Simulation summary

Calculations on a single Mo adatom on Cu(111) with Ga in a quarter of its top layer with r2SCAN+rVV10 (remark: not checked against measurements; the added element's arrangement is assumed) yield an adatom migration barrier for hopping in the most favorable direction of 0.104 eV.